Within r²SCAN+rVV10//rev-vdW-DF2, the reaction Mo(C6H6)* → Mo(cyclo[CCHCHCHCHCH])* + H* on Si-terminated tetragonal MoSi2(112) precovered with 9.7 Si per nm² (1.24 nm² cell) (remark: the same calculation in rev-vdW-DF2 missed its lab check on clean surfaces' barriers; the surface itself rearranges; the layer rearranges into a lower form than its reference; the layer has a lower arrangement that the search missed; the barrier may be far too high, as the path may not begin at the reactant's lowest pose; counts from the reactant's rearranged layer; the top may be too high, as its layer is in a higher form than the reactant's; the barrier may be too low, as DFT didn't follow the whole path) is found to have an activation barrier relative to the adsorbed reactant of 2.39 eV and a transition-state energy relative to the separately adsorbed products of 1.80 eV. the reaction CHCHCHCHC* → CHCHCHC* + CH* on Al/Ir-terminated IrAl(110) was studied in optB88-vdW//rev-vdW-DF2 (remark: the same calculation in rev-vdW-DF2 missed its lab check), where its activation barrier relative to the adsorbed reactant equals 1.09 eV. the reaction SiI* → I* + Si* on Mo(110) precovered with 16.9 Si per nm² (1.12 nm² cell) was studied in RPBE//rev-vdW-DF2 (remark: the surface itself rearranges; the barrier may be too high, as the path starts above the reactants' lowest state; the saddle has no imaginary mode on a rigid slab), where its activation barrier relative to the adsorbed reactant equals 0.49 eV. on Ir(211), the step SiH3OC(CH3)(CHC(CH3)(O))(a) → acac(a) + SiH3(a) (acac: acetylacetonate) was studied in RPBE//rev-vdW-DF2 (remark: a lower, chelated state may have been missed; the path may rise further; the barrier may be far too high, as the path may not begin at the reactant's lowest pose; it probably has a faster way to split; only an estimate, as no saddle converged; a reactant or product has no intact minimum; further bonds break past the saddle), where its activation barrier relative to the adsorbed reactant equals 0.34 eV. the reaction Ru(EtCp)(dmpd)* → Ru(EtCp)* + dmpd* on Ru(0001) precovered with 1.3 (EtCp) per nm² (1.59 nm² cell, dmpd: 2,4-dimethylpentadienyl) was studied in rev-vdW-DF2 (remark: this method missed its lab check on clean surfaces' barriers; only an estimate, as no saddle converged), where its activation barrier relative to the adsorbed reactant equals 2.26 eV and its E_TS relative to the gas-phase reactant equals 1.06 eV. Within RPBE//rev-vdW-DF2, the reaction COOH* → CO2* + H* on Si-terminated IrSi(011) (axes b < a < c) is found to have an activation barrier relative to the adsorbed reactant of 0.79 eV. Within r²SCAN+rVV10//rev-vdW-DF2, the decomposition of adsorbed SiH2N(C(CH3)(NCH3))(CH3) to adsorbed N,N'-dimethylacetamidinate and adsorbed SiH2 over the Co/Si-terminated (100) surface of CoSi (Me-amd: N,N'-dimethylacetamidinate) (remark: the same calculation in rev-vdW-DF2 missed its lab check; the slab's lower magnetic state isn't used; the top lies below the separated reactants or products) is found to have an activation barrier relative to the adsorbed reactant of -0.02 eV. CH3CH(CH3)OH* ⟶ CH3CH(CH3)O* + H* at the Al-terminated (110) facet of γ-phase TiAl was studied in r²SCAN+rVV10//rev-vdW-DF2 (remark: the same calculation in rev-vdW-DF2 missed its lab check; the slab's lower magnetic state isn't used), where its activation barrier relative to the adsorbed reactant equals 0.45 eV and its E_TS relative to the gas-phase reactant equals -0.48 eV. the cleavage of surface-bound AlI into adsorbed Al and I atoms on the Al-terminated (110) facet of Al3Ti was studied in optB88-vdW//rev-vdW-DF2 (remark: the same calculation in rev-vdW-DF2 missed its lab check), where its activation barrier relative to the adsorbed reactant equals 0.52 eV and its E_TS relative to the gas-phase reactant equals -1.59 eV. Within RPBE//rev-vdW-DF2, *SiCl3CH2CHCH2 → *SiCl2CH2CHCH2 + *Cl on CoSi2(111) (Si-terminated) (remark: the reactant is unbound in this method, so this means little) is found to have an activation barrier relative to the adsorbed reactant of 1.22 eV. CH3C(CH)O* → CH3C(C)O* + H* on Rh(111) was studied in rev-vdW-DF2 (remark: this method missed its lab check), where its activation barrier relative to the adsorbed reactant equals 0.57 eV. the reaction CH3CH2CH* → CH3CH2C* + H* on Ru/Si-terminated CsCl-type RuSi(110) was studied in r²SCAN+rVV10//rev-vdW-DF2 (remark: the same calculation in rev-vdW-DF2 missed its lab check), where its activation barrier relative to the adsorbed reactant equals 0.21 eV. the elementary step AlBrI3* → AlBrI2* + I* at the Al/Sc-terminated (111) surface of Al3Sc was studied in RPBE//rev-vdW-DF2, where its activation barrier relative to the adsorbed reactant equals 0.28 eV. Cl abstraction from adsorbed cyclo[C(CH2CH3)(SiCl)CHCHCHCH] giving adsorbed cyclo[C(CH2CH3)(Si)CHCHCHCH] and adsorbed Cl on Ni-terminated δ-Ni2Si(100) (b < a < c setting) was studied in RPBE//rev-vdW-DF2, where its activation barrier relative to the adsorbed reactant equals 0.49 eV. the reaction TaI* → Ta* + I* on N-terminated ε-TaN(10-11) was studied in r²SCAN+rVV10//rev-vdW-DF2 (remark: the same calculation in rev-vdW-DF2 missed its lab check), where its activation barrier relative to the adsorbed reactant equals 0.42 eV. Within r²SCAN+rVV10//rev-vdW-DF2, the reaction CH3CH(CH3)OH* → CH3CH(CH3)O* + H* on Si-terminated C54-TiSi2(111) (remark: the same calculation in rev-vdW-DF2 missed its lab check) is found to have an activation barrier relative to the adsorbed reactant of 0.44 eV and an E_TS relative to the gas-phase reactant of -0.13 eV. Within r²SCAN+rVV10//rev-vdW-DF2, SiH(CH3)3* → Si(CH3)3* + H* on Cu(111) (remark: the same calculation in rev-vdW-DF2 missed its lab check) is found to have an activation barrier relative to the adsorbed reactant of 0.18 eV and an E_TS relative to the gas-phase reactant of -0.51 eV. the NiAl(110) surface reaction AlH(N(CH3)3) → Al(N(CH3)3) + H (Al/Ni termination, all species adsorbed) was studied in rev-vdW-DF2 (remark: this method missed its lab check), where its activation barrier relative to the adsorbed reactant equals 0.24 eV. the reaction cyclo[CH2CHCHCHCHCH]* → C6H6* + H* on Al-terminated RuAl(100) was studied in rev-vdW-DF2 (remark: this method missed its lab check), where its activation barrier relative to the adsorbed reactant equals 0.96 eV. Within rev-vdW-DF2, the reaction Mo(N(CH3)2)2(NH3)* → Mo(HN(CH3)2)(N(CH3)2)(NH2)* on Mo/N-terminated β-Mo2N(001) (remark: this method missed its lab check; close to its periodic image, so may depend on the cell's size; further bonds break past the saddle) is found to have an activation barrier relative to the adsorbed reactant of 1.27 eV. the reaction Al(iPr-amd)Cl2* → Al(iPr-amd)Cl* + Cl* on Al-terminated θ-CuAl2(001) (iPr-amd: N,N'-diisopropylacetamidinate) was studied in RPBE//rev-vdW-DF2 (remark: the reactant is unbound in this method, so this means little), where its activation barrier relative to the adsorbed reactant equals 0.22 eV. the elementary step SiF2I* → SiF2* + I* at the Ni/Si-terminated (111) surface of NiSi was studied in RPBE//rev-vdW-DF2, where its activation barrier relative to the adsorbed reactant equals 0.24 eV. Within r²SCAN+rVV10//rev-vdW-DF2, the reaction CH3NH2* → CH3NH* + H* on Si-terminated PtSi(011) (axes b < a < c) (remark: the same calculation in rev-vdW-DF2 missed its lab check) is found to have an activation barrier relative to the adsorbed reactant of 0.97 eV and an E_TS relative to the gas-phase reactant of -0.79 eV. Within rev-vdW-DF2, decomposition of N2* to 2 N* on Si-terminated TaSi2(10-12) (remark: this method missed its lab check) is found to have an activation barrier relative to the adsorbed reactant of 0.95 eV and an E_TS relative to the gas-phase reactant of 0.55 eV. CH3C(NH)NH2* → CH3C(N)NH2* + H* on Co(0001) was studied in optB88-vdW//rev-vdW-DF2 (remark: the same calculation in rev-vdW-DF2 missed its lab check), where its activation barrier relative to the adsorbed reactant equals 0.82 eV and its E_TS relative to the gas-phase reactant equals -0.65 eV. the elementary step HCHO* → HCO* + H* at the Al/Rh-terminated (110) surface of RhAl was studied in RPBE//rev-vdW-DF2, where its activation barrier relative to the adsorbed reactant equals 0.41 eV and its E_TS relative to the gas-phase reactant equals -0.06 eV. the surface reaction SiCl2N(CH3)2(a) → N(CH3)2(a) + SiCl2(a) on ZrSi2(021) terminated by Si (cell with c < a < b) was studied in r²SCAN+rVV10//rev-vdW-DF2 (remark: the same calculation in rev-vdW-DF2 missed its lab check), where its activation barrier relative to the adsorbed reactant equals 0.74 eV. Within r²SCAN+rVV10//rev-vdW-DF2, the decomposition SiHN(CH3)2* → SiN(CH3)2* + H* over MnP-structured RhSi (011), Si termination, axes b < a < c (remark: the same calculation in rev-vdW-DF2 missed its lab check) is found to have an activation barrier relative to the adsorbed reactant of 0.80 eV. CH3CC* → CH2CC* + H* on the Sc/Si-terminated ScSi(010) surface (lattice constants c < a < b) was studied in optB88-vdW//rev-vdW-DF2 (remark: the same calculation in rev-vdW-DF2 missed its lab check), where its activation barrier relative to the adsorbed reactant equals 0.81 eV. CH2N* → HCN* + H* on W(110) was studied in optB88-vdW//rev-vdW-DF2 (remark: the same calculation in rev-vdW-DF2 missed its lab check), where its activation barrier relative to the adsorbed reactant equals 0.49 eV. the reaction BC* → B* + C* on Si-terminated NiSi2(111) was studied in rev-vdW-DF2 (remark: this method missed its lab check), where its activation barrier relative to the adsorbed reactant equals 2.16 eV. *SiHCl → *SiCl + *H on Mo3Si(110) (Si-terminated) was studied in optB88-vdW//rev-vdW-DF2 (remark: the same calculation in rev-vdW-DF2 missed its lab check; the top lies below the separated reactants or products), where its activation barrier relative to the adsorbed reactant equals 0.19 eV.